First-principles data

1. tetragonal ordered K0.5Rb0.5H [P4/mmm, no. 123]: r2SCAN K_0 16 GPa
2. orthorhombic S4SnTi [Imma, no. 74], uniaxial ε_[100] = +2%, ε_⊥ = 0: PBE average nearest-neighbor distance ⟨d_NN⟩ 2.490 Å, shortest Ti–neighbor distance in the first coordination shell 2.456 Å, maximum distance from Ti to its first-shell neighbors 2.496 Å